DFT results

According to DFT-PBEsol, CaAu3SnGe [P-6m2] has an energy of formation of -0.28 eV per atom.

At the DFT (LDA) level, rhombohedral LiAgTaNbO₆ [R3, No. 146] shows a bulk modulus of 152 GPa.

According to DFT-r2SCAN, tetragonal Ta₄AuIn₃ [P4/mmm, No. 123] has a volume of 18.8 Å³ per atom.

According to DFT (LDA), hexagonal ZrSiC₂ [P6₃mc, No. 186] has a hole mass (harmonic mean over directions) of 0.772 m_e.